First-principles data

Formula	Symmetry	Case	Functional	Remark	Result
Ti on the Al site at the 180° domain boundary on the (11$\bar{2}$0) plane in wurtzite AlN	-	armchair IDB with a defect of charge +1 per 107 Å² of wall, coherent flat-wall migration	r2SCAN+rVV10	not checked against measurements; uncorrected for its images' field, which can attract the wall	barrier for the wall to step through the defect (easier direction) 1.805 eV; barrier for the wall to step through the defect (harder direction) 1.805 eV; highest overall climb for the wall to pass the defect (easier direction) 2.125 eV; highest overall climb for the wall to pass the defect (harder direction) 2.126 eV
the aqueous reaction H2O2 + Si(OH)3(AsH2) → H2O + Si(OH)3(OAsH2)	-	undissociated molecules at 1 mol/L in pure water, no explicit solvent	ωB97M-V/C-PCM//B3LYP-D4	checked against only a few measurements	Gibbs energy of reaction at 25 °C -389.8 kJ/mol
the gas-phase ion-pair formation e⁻ + CO2 → CO⁺ + O⁻ + e⁻	-	-	PBE0-D3(BJ)//ωB97X-D3(BJ)	not checked against measurements	thermochemical threshold energy at 0 K 18.32 eV
rutile TiO2	-	(001) film clamped to the lattice of RhO2, space group P42/mnm, the ideal rutile cell's axes a ≤ b, single domain at 0 K and fixed strain	PBEsol	the same calculation in r2SCAN+rVV10 missed its lab check; undoped rutile TiO2 comes out much too soft	permittivity between fields of ±1 MV/cm (normal to the film) 295; polarization induced by 1 MV/cm (normal to the film) 26.02 μC/cm²; energy density stored at 1 MV/cm (normal to the film) 11.39 J/cm³
thermal ALD of MoSi2 on Si-terminated tetragonal MoSi2(112) from MoF5, then Si3H8	-	doses: 10 Pa for 2 s then 100 Pa for 10 s, with 5 s purges	a mean-field microkinetic model on r2SCAN+rVV10//rev-vdW-DF2 (worse than guessing on published processes)	this model missed its lab check; growth from the precursor alone may be false; saturation is unsure, as dense layers rebuild the surface; self-limited growth; the amount may depend on the film's assumed reach; growth that counts as self-limited may still rise with the dose	net Mo growth per cycle (300 °C) 2.7 atoms/nm²; net Si growth per cycle (300 °C) 5.4 atoms/nm²; net Mo growth per cycle (400 °C) 4.0 atoms/nm²; net Si growth per cycle (400 °C) 8.1 atoms/nm²
wurtzite gallium nitride	-	N vacancy defect complexed with a substitutional Li impurity at the Ga site, total magnetization (μB): 1 for q = 0, 0 for q = -1, metastable minimum for q = -1	HSE06	one charge is never the lowest (negative U)	transition level above valence band (0/-1) 1.23 eV; transition level below conduction band (0/-1) 1.98 eV
Ru (0001), bare	-	HfCl4 adsorbed on a full inhibitor layer of ethanol (bound by EtOH → C2H5O* + ½ H2; 5.7 per nm²), cell footprint 1.57 nm²	r2SCAN+rVV10	not checked against measurements; it binds more strongly between the inhibitors	molecular adsorption energy (negative if bound) -0.22 eV
GaAs (F-43m) with Ge on 1.56% of the As sites (3.4×10²⁰ cm⁻³)	-	periodic array of neutral dopants, at the undoped r2SCAN lattice, no spin-orbit coupling	r2SCAN	not checked against measurements	Fermi level below the valence band edge 0.138 eV; Fermi level below the conduction band edge 1.023 eV
the reaction COH* → CO* + H* on Al-terminated θ-CuAl2(001)	-	-	optB88-vdW//rev-vdW-DF2	the same calculation in rev-vdW-DF2 missed its lab check	activation barrier from the adsorbed reactant 0.96 eV
adsorbed CH on Si-terminated PtSi(011), with lattice axes ordered b < a < c	-	1.58 nm² of surface per periodic cell	r2SCAN+rVV10//rev-vdW-DF2	not checked against measurements; the surface itself rearranges; may be too high, as it was run without spin	mean formation energy per adsorbate (7.6 per nm², against CH4(g) and H2(g)) 1.88 eV; mean formation energy per adsorbate (8.2 per nm², against CH4(g) and H2(g)) 1.95 eV; mean formation energy per adsorbate (10.1 per nm², against CH4(g) and H2(g)) 2.03 eV
tetragonal BaTiO3	P4mm	S on O's site, on the 1b site with 2 Ti neighbours at a mean 2.05 Å	G₀W₀@r2SCAN + r2SCAN relaxation energies	the perfect host is probably unstable at 0 K; the host's gap is unsure; not converged with the cell's size; not checked against measurements	transition level above valence band (+3/+2) 0.26 eV
α-cristobalite SiO2(101) with 4.9 single silanols per nm²	-	band of the Si-O stretch of OH bonded to Si (mixed with the bend of OH bonded to Si; motion of the slab's own bonds; 3 modes per cell) at the reacting site before the step O-H* + Mo(NtBu)2(NMe2)2 → O-Mo(NtBu)2(NMe2)* + HNMe2, 1.6 nm² cell	PBEsol	such values missed their lab check in r2SCAN+rVV10	harmonic wavenumber (intensity-weighted mean) 894 cm-1
Si-doped Pca21 HfO$_{2}$, 6.25% of cation sites, with (010)-layered dopants occupying adjacent cation planes in sequence	-	homogeneous switching, Pca2_1 → Pbcm → Pca2_1 with O crossing the cation planes, stress-free Hf$_{30}$Si$_{2}$O$_{64}$ cell	PBEsol	not checked against measurements	switching barrier 182.7 meV per formula unit; energy of the reversed state relative to the start, with the dopants left in place 7.6 meV per formula unit; spontaneous polarization (half the charge switched along c) 77.4 μC/cm²
amorphous In-Ga-Zn-O (In:Ga:Zn = 3:1:1)	-	O atom (neighbours Ga at 1.85 Å (which has 4 O), In at 2.10 Å (5 O), In at 2.19 Å (6 O)), no defects, quench #2, broadening = 1 eV, energy calibrated to expt. ZnO peak	r2SCAN with half a core hole	such values missed their lab check; a learned potential made the glass	onset of the O K-edge absorption (where the cross-section reaches 0.25 Mb) 531.95 eV; centroid of the O K-edge absorption (over 528 to 548 eV) 538.45 eV; peak energy of the O K-edge absorption (1st of 2 peaks) 534.6 eV; peak energy of the O K-edge absorption (2nd of 2 peaks) 537.4 eV
antipolar orthorhombic (Pbca) Hf0.5Zr0.5O2 with Y on 6.25% of the cation sites and compensating vacancies on 1.56% of the O sites	-	clamped to the polar phase's (001) plane at +3% biaxial strain, in its own lowest orientation, one quasi-random Hf15Zr15Y2O63 cell	r2SCAN+rVV10	not checked against measurements	shortest edge of the pseudocubic cell 4.911 Å; middle edge of the pseudocubic cell 5.207 Å; longest edge of the pseudocubic cell 5.420 Å
vacuum-separated Hf$_{0.5}$Zr$_{0.5}$O$_{2}$ (100) slab containing 6 cation layers and constructed from the monoclinic structure (space group P21/c)	-	interleaved Hf and Zr atomic planes, adsorbate-free	HSE06 on r2SCAN+rVV10 geometries	not checked against measurements; the k-mesh can miss a band edge	ionisation energy (mean of both faces) 8.25 eV; electron affinity (mean of both faces) 3.20 eV; calculated band gap (counting any surface states) 5.0 eV